First-principles data

HSE run on Al2SbAs (P-4m2), interstitial H, an ordered alloy (remark: a lower state may be missing; spin-orbit coupling matters here, and is left out) finished: ε(+1/−1) − Ev = 0.60 eV, Ec − ε(+1/−1) = 0.75 eV
HSE06 on r²SCAN geometries run on amorphous ternary oxide containing gallium and zinc in a mole ratio of 5 to 1, O atom (bonded to 2 Ga and 1 Zn at 1.84 to 1.96 Å), defect-free, melt-quenched sample 7 (remark: such values missed their lab check; a learned potential made the glass) finished: ¹⁷O C_Q = 4.87 MHz
DD-PBE0 on HSE06 geometries run on 4H-SiC, defect pair of a C antisite on the Si site and a C self-interstitial, 4H polytype, charge +1, spin 1/2, on the quasi-cubic site of Si, about Cs symmetry, nucleus: C with 4 Si at 1.88 to 1.89 Å, 4.24 Å from the atom with the most spin, mean of 2 alike finished: ¹³C isotropic hyperfine parameter a_iso = 10.5 MHz, dipolar part of the ¹³C hyperfine interaction, (A∥ − A_iso)/2 = 1.41 MHz, spin-up minus spin-down electron count in the atom's Voronoi cell = 0.014 electrons
RPBE on r²SCAN geometries run on MoC (P-6m2), Fe impurity, chemical potentials bounded by the elemental phases or spontaneous vacancy formation, competing compounds not considered (remark: the same calculation in r2SCAN missed its lab check) finished: Mo-rich equilibrium activation enthalpy of diffusion via V_Mo, with its most stable site as the zero of energy = 8.37 eV, Q (V_Mo mechanism, equilibrium, C-rich, from the most stable site) = 8.01 eV
PBEsol on HSE06 geometries run on zinc-blende GaAs, defect pair of Sn on the Ga site and a H interstitial, charge +1, spin 1/2, about C3v symmetry, nucleus: As with 4 Ga at 2.45 Å, 6.22 Å from the atom with the most spin, mean of 3 alike (remark: this charge is never the stable one) finished: eQV_zz/h at the ⁷⁵As nucleus = 6.38 MHz, spin-up minus spin-down electron count in the atom's Voronoi cell = 0.020 electrons
r²SCAN run on TaSi2 (P6_222), B at a vacancy trap on the Ta sublattice, B in 4-fold Si coordination (remark: rough, from a coarse k-mesh) finished: trace of the relaxation volume tensor = 2.3 Å³
r²SCAN on r²SCAN+rVV10 geometries run on amorphous hydrogenated silicon carbonitride (a-SiCN:H) containing 21 at.% hydrogen (Si46N32C26H28 model), reaction Si-N + HCl → Si-Cl + H-N of one molecule with one Si-N bond, single representative site, d(Si–N) = 1.73 Å, attacked Si coordination: 2 N + 2 C, leaving N coordination: 3 Si, ∠Si–N–Si = 121° and 122° to the breaking bond (remark: barely checked against measurements; the glass is a bond-switching model; this glass's gap and easiest reactions may be those of defects; probably about 0.2 eV too low, to judge by coupled cluster on molecules; the attacked bond doesn't fully break) finished: relative TS energy ΔETS (w.r.t. the gas-phase reactant and guest-free glass) = 2.31 eV, activation energy relative to the molecule's lowest-energy state next to the bond = 1.02 eV
HSE run on N vacancy with added O near the interface of SiO2 on Si3N4 (model 2), within non-crystalline Si3N4, 0.0 Å from interface no. 1 (remark: one site in one model; not checked against measurements) finished: oxygen binding energy (positive when bound, relative to the free atom) for a charge-conserving reaction at q = 0 = 7.37 eV, oxygen binding energy (positive when bound, relative to the free atom) for a charge-conserving reaction at q = -1 = 7.26 eV, energy required to remove the O atom to a free atom, with the Fermi level at midgap of amorphous Si3N4 = 7.37 eV, detachment energy of oxygen as a free atom when the Fermi level lies at the conduction band edge of amorphous Si3N4 = 7.26 eV
PBE0-D3(BJ)//ωB97X-D3(BJ) run on bimolecular gas-phase exchange InH2(CH3) + BH3 → InH3 + BH2CH3 (remark: not checked against measurements) finished: heat of reaction ΔH at 298 K = -39.5 kJ mol⁻¹
r²SCAN ΔSCF run on amorphous HfO2 capacitor with Ti3AlC(001) electrodes, O atom (bonded to 3 Hf at 2.03 to 2.27 Å and 1 La at 2.28 Å; bonded to the added La; 3.4 Å into the amorphous HfO2 from the electrode's outer plane) at La on Hf's site (2.7 Å into the amorphous HfO2 from the electrode's outer plane) in a stack (remark: atoms' shifts narrowly missed their lab check; one small model of the interface; the stack's own moments are left out; the oxide's binding energies are probably too high) finished: O 1s CEBE (zero at EF, scale calibrated to one measured line) = 531.14 eV
ωB97M-V//r²SCAN+rVV10 run on β-ZrF4(100) with one added ZrF4 unit, reaction Zr* + 4 F* + 3 HCOOH(g) → ZrF(HCOO)3(g) + 3 HF(g) at the added Zr atom (originally bonded to 6 F), 1.54 nm^2 surface supercell (remark: r2SCAN+rVV10 missed its lab check on which materials etch) finished: energy change of the overall reaction per etched atom = 2.50 eV
LAK on r²SCAN geometries run on amorphous ternary oxide containing indium and zinc in a mole ratio of 1 to 3, Zn atom (bonded to 4 O; 3.61 Å from the defect) at an O vacancy (charge +2; the missing O was bonded to 1 In and 3 Zn; nearest metals Zn at 2.1 Å, Zn at 2.1 Å, In at 2.5 Å, Zn at 2.8 Å and In at 3.3 Å) (remark: such values missed their lab check; a learned potential made the glass) finished: electric quadrupole interaction constant C_Q(⁶⁷Zn) = 26.5 MHz
CCSD(T)//ωB97X-D3(BJ) run on gas-phase dissociative ionization e⁻ + AlMe2(NHtBu) → AlMe2 + NHtBu⁺ (rearranged) + 2 e⁻ (remark: not checked against measurements) finished: thermochemical threshold at 0 K = 9.48 eV
PBE0-D3(BJ)//ωB97X-D3(BJ) run on the reactant complex of the gas-phase ligand exchange Sb(N(CH3)2)3 + Al(CH3)3 → Sb(N(CH3)2)2(CH3) + Al(N(CH3)2)(CH3)2, singlet (remark: not checked against measurements) finished: ΔH(298 K) relative to separated reactants = -104.1 kJ mol⁻¹
LAK on r²SCAN geometries run on MgZnO2 (Pmc21) with Cl on 3.12% of the O sites (1.3×10²¹ cm⁻³), ordered alloy, periodic array of neutral dopants, site beside 2 Mg and 2 Zn, at the undoped r2SCAN lattice, site symmetry m, no spin-orbit coupling (remark: the same calculation in HSE06 missed its lab check; another form is close in energy, and other methods may prefer it) finished: calculated energy gap change due to doping, between the band edges of host character = 0.072 eV
CCSD(T) with measured sublimation enthalpies and rev-vdW-DF2's formation energy of the solid run on reaction Ru(dmbd)(CO)3(g) + AlH(CH3)2(g) → RuAl(s) + 25/14 CHCCCH(g) + 3 CO(g) + 5 H2(g) + 6/7 CH4(g), dmbd: 2,3-dimethylbutadiene finished: ΔH_rxn(298 K) = 8.03 eV
PBEsol ΔSCF on r²SCAN+rVV10 geometries run on Ge(100)-p(2×2) (clean, buckled dimers), surface Ge atom (bonded to 3 Ge, and to N of the adsorbate; 0.6 Å below the adsorbate-free surface's top heavy atom; one of 2 alike) beside intact adsorbed HfCp(NMe2)3, at a coverage of 0.78/nm² (remark: its lab check passed, but had no case like this; partly dissociated, with a bond stretched by over 18%; a 3p hole stands in for the 3d one) finished: Ge 3d5/2 core-level binding energy (CLBE, from the surface's pre-adsorption vacuum level, aligned to one measured peak) = 34.06 eV, Ge 3d5/2 binding energy shift relative to the substrate peak = 0.23 eV
r²SCAN ΔSCF on r²SCAN+rVV10 geometries run on clean (111) surface of aluminum, Co atom (in C11H10Co2O5; bonded to 4 C, and to 3 Al of the surface) of the adsorbed product of the step CCTBA → CO* + C11H10Co2O5* (CCTBA dissociates at its Co-C bond), at a coverage of 0.91/nm² (remark: its lab check passed, but had no case like this; its calibration, in a metal, may not carry over; the product may have lower forms; less sure for a transition metal in a compound) finished: binding energy of the Co 2p3/2 photoemission line (zero at the Fermi level, calibrated using one measured line) = 779.73 eV
CCSD(T)//ωB97X-D3(BJ) (ωB97X-V for some structures) run on the gas-phase oxidative addition NiCl2 + CH4 → NiH(CH3)Cl2 (remark: the same calculation in ωB97M-V missed its lab check on transition metals' reaction enthalpies; a large T1 diagnostic; a species has a lower, rearranged form) finished: heat of reaction ΔH at 298 K = 110.2 kJ mol⁻¹
PBEsol ΔSCF on HSE06 geometries run on Al2O3/4H-SiC(0001) stack, O atom (bonded to 2 Al at 1.71 to 1.77 Å with an angle of 111°; 4.7 Å from the defect's centre; 3.1 Å into the amorphous Al2O3 from the interface at the Si face (0001) of 4H-SiC) at interstitial H (charge -1; 2.9 Å into the amorphous Al2O3 from the interface at the Si face (0001) of 4H-SiC) in a stack (remark: atoms' shifts narrowly missed their lab check; one small model of the interface; includes a wider rearrangement of the stack) finished: ΔBE(O 1s) vs. the interior mean of defect-free amorphous Al2O3 = -2.01 eV, ΔE_init(O 1s) relative to the mean binding energy inside defect-free a-Al2O3 = -1.68 eV, O 1s final-state shift, referenced to the mean peak position in the interior of the pristine amorphous Al2O3 = -0.33 eV
HISS run on Ga dangling bond (backed by two As and one O) with added NH2 near the interface of Al2O3 on Ga-terminated GaAs(001), 0.7 Å into GaAs from interface 1 (cation-terminated top (001) face of GaAs, in contact with Al2O3) (remark: one site in one model; shallow levels aren't counted; a lower structure may be missing; the passivant also bonds to other atoms) finished: equilibrium defect charge state across the full band gap of GaAs = 0.00 e
DD-r²SCAN run on rutile SnO2, defect pair of Ga on the Sn site and Ta on the Sn site, lowest-energy configuration for each charge state (remark: not checked against measurements) finished: defect relaxation volume for q = 0 = -6.2 Å³, formation energy sensitivity to equibiaxial tensile strain in the (001) plane for the defect with charge 0, ∂E_form/∂ε = 75 meV/%, formation energy change per unit tensile strain under [100] uniaxial stress, defect charge 0 = 15 meV/%
r²SCAN+rVV10 run on low-cristobalite SiO2(101) (single-silanol coverage: 4.9 nm⁻²), band of the bend of CH bonded to two C and Ru (mixed with the Si-O stretch of OH bonded to Ru and Si; the 5th highest in wavenumber of 5 such; 7 modes per cell) at the reacting site before the step O-Ru(C5H5)* + H2O → O-Ru(OH)* + CpH (earlier: RuCp2 binds at O-H and loses Cp as CpH), supercell cross-section 1.6 nm² (remark: such values missed their lab check in r2SCAN+rVV10) finished: harmonic vibrational frequency of the band's lowest mode = 818 cm^-1, harmonic frequency ω of the band's highest-frequency mode = 903 cm^-1
r²SCAN+rVV10 run on clean monoclinic HfO2(-111) slab, C atom (bonded to 3 H and N; C-N 1.46 Å) of intact adsorbed Zr(NMe2)4, at a coverage of 0.76/nm² finished: min. C-H bond distance = 1.10 angstrom, largest bond length d(C–H) = 1.11 angstrom, vertical distance above the highest heavy atom of the adsorbate-free surface = 1.2 angstrom
HSE06//r²SCAN+rVV10 run on 1.3 nm⁻² HF adsorbed on β-Si3N4(0001) with 6.0 nm⁻² OH and 6.0 nm⁻² NH, 1.50 nm^2 surface supercell (remark: a rebuilt layer, which a real surface needn't reach; the starting surface has a lower form) finished: Ev of the slab's upper half relative to E_vac = -6.27 eV, conduction band minimum of the slab's upper half relative to vacuum = -0.97 eV
optB86b-vdW on r²SCAN geometries run on Ta2C (P-3m1), Pt on the C site (remark: not checked against measurements) finished: heat of solution of platinum (references: bulk Pt, diamond-phase carbon) = 6.32 eV
HSE run on α-quartz GeO2 (P3121), N on O's site, net spin 1 μB at charge +2 and 2 μB at charge +1, in a metastable form at charge +1 (remark: it has rearranged away from the named sites; the same atoms are lower as another defect; a lower electronic state was found; such values missed their lab check) finished: free-to-bound emission linewidth at 0 K (hole capture in charge state +1) = 0.46 eV
RPBE on r²SCAN geometries run on bare MgO(100), one impact of a neutral 25 eV Ar atom, incident along the normal, on a line that passes 0.62 Å from O at the top and 1.48 Å from Mg at the top, slab at 0 K, at the moment of the greatest force on the projectile (remark: not checked against measurements; one trajectory, not a mean) finished: E_pot relative to the resting slab plus the isolated projectile = 10.05 eV
r²SCAN on HSE06 geometries run on hafnon (HfSiO4), defect pair of N on the O site and P on the Si site, charge -1, spin 1/2, about C1 symmetry, nucleus: O with 1 Si at 1.61 Å and 2 Hf at 2.18 to 2.19 Å, 2.19 Å from the atom with the most spin, the lower in isotropic coupling's size of 2 such (remark: this charge is never the stable one; the sign means little, as η is near 1) finished: oxygen-17 quadrupole coupling constant (QCC) = -2.57 MHz
ωB97M-V//ωB97X-D3(BJ) run on gas-phase abstraction Ru(cymene)(chd) + CH3 → Ru(cyclo[CH2CHCHCHCHCH])(cymene) + CH4, chd: 1,3-cyclohexadiene, cymene: p-cymene finished: Eckart-barrier tunneling enhancement factor at the highest saddle point at 100 °C = 5.3, Eckart-barrier tunneling enhancement factor at the highest saddle point at 200 °C = 2.7, Eckart-barrier tunneling enhancement factor at the highest saddle point at 300 °C = 2, Eckart-barrier tunneling enhancement factor at the highest saddle point at 400 °C = 1.6
harmonic transition-state theory on optB88-vdW//rev-vdW-DF2 run on reaction Ir(cod)(Cp)* → Ir(cyclo[CCHCHCHCH])(cod)* + H* on Ir(111) precovered with 5.6 CO per nm², 1.61 nm² cell, cod: 1,5-cyclooctadiene (remark: the same calculation in rev-vdW-DF2 missed its lab check on clean surfaces' barriers; the barrier may be too low, as DFT didn't follow the whole path; any barrier to entering the layer is left out; may be too fast, as any rise to the separated fragments isn't counted) finished: common logarithm of the reaction probability per surface collision from the gas phase at 300 °C, layer blocking not included = 0.0
optB88-vdW//rev-vdW-DF2 run on atomic Cl adsorbed on Ni/Si-terminated NiSi(111) precovered with 1.9 (EtCp) per nm², cell cross-section 1.54 nm^2 (remark: the same calculation in rev-vdW-DF2 missed its lab check on clean surfaces; the clean surface's cell may differ in width) finished: change in E_ads with respect to the pristine surface (positive = less strongly bound) = -0.12 eV